First-principles data

We ran RPBE on GeH$_4$ adsorbed on the clean Ir(111) surface (coverage 0.98 per nm², reacted: split into GeH (on Ir) and 3 × H (on Ir), 3 Ge-H bonds opened) (remark: the same calculation in r2SCAN+rVV10 missed its lab check) and found that its energy change on reactive adsorption of the gas-phase molecule (negative if exothermic) is -2.37 eV. We ran r2SCAN+rVV10 on OH adsorbed on α-cristobalite SiO2(101) with 2.4 OSiMe3 and 2.4 OH per nm² (coverage 0.61 per nm², reacted: OH2 (with H from the surface, unbound)) (remark: not checked against measurements; one of several forms of this termination; other products may be lower) and found that its energy change on reactive adsorption of the gas-phase molecule (negative if exothermic) is -1.54 eV.